First-principles data

Compound, Symmetry, Functional, θD from elastic constants [K]
La6Ru2Zn, C2/m, GGA-PBEsol, 164.7
RuSn5Pb3, P-62m, GGA-PBEsol, 129.2
Mg2CdSc6In3, C2/m, PET-MAD-S 1.6 (machine-learned potential), 316.0
Cd5ZnS4Te2, Pmm2, PET-OMat-S (machine-learned potential), 206.3
MgTa2O6, C2/m, PET-OMAD-S (machine-learned potential), 362.4
ScIn₃Si₄O₁₄, "R3̄m, #166", SevenNet-0 (machine-learned potential), 643.2
Pd3In, Fmmm, GGA-PBEsol, 291.3
Ga3PAs2, C2/m, GGA-PBEsol, 282.0
ordered Hg₀.₅Zn₀.₅Se₀.₅Te₀.₅, "Pmn2₁, #31", LDA, 186.7
CaPdAl₂Ge, "Fmm2, #42", GGA-PBEsol, 392.7
ordered Cd₀.₆Zn₀.₄Te₀.₆Se₀.₄, "Cm, #8", HSE, 196.2
CsCuCdSe₂, "Cmme, #67", r²SCAN, 143.4
MgCd3S4, P-43m, PBEsol+D3(BJ), 217.9
PdNi₂B, "Cmcm, #63", GGA-PBEsol, 395.6
V₃C, "Pmmn, #59", GGA-PBEsol, 635.7
Sr₂Pd₂Ga, "C2/c, #15", GGA-PBEsol, 233.6
NbTi5C6, C2/m, GGA-PBEsol, 922.3
V₅W₃, "Cmmm, #65", r²SCAN, 338.2
Al₇RhNi₆Ag₂, "I4̄2m, #121", MACE-MPA-0 (machine-learned potential), 365.2
Y₈C₄Bi, "C2/m, #12", GGA-PBEsol, 278.9
ordered PtSe₀.₂₅S₀.₇₅, "Pm3̄m, #221", BEEF-vdW, 217.1
Fe₂Au₄Pd₃, "C2/m, #12", PET-OMat-S (machine-learned potential), 219.0
ordered Mg₀.₅Zn₀.₅Se, "Cmmm, #65", GGA-PBEsol, 212.8
Ca₄Ag₂BiSbS₈, "C2/m, #12", PET-OMAD-S (machine-learned potential), 304.3
BaSrAgSbO6, I-4, r²SCAN, 360.9
Sr4RhAg2, C2/m, GGA-PBEsol, 163.6
Ni₃Cu₂Al₃, "P1̄, #2", GGA-PBEsol, 452.9
Ca₄BiTe₂I, "I4/mmm, #139", GGA-PBEsol, 220.0
Ru₄Co₄Au, "I4/mmm, #139", MACE-MPA-0 (machine-learned potential), 436.6
W₂SiN, "P2, #3", r²SCAN, 379.7
Ti12FeCo3, C2/m, EAM (force field), 324.0
InAl3P4, Pmm2, r²SCAN, 466.1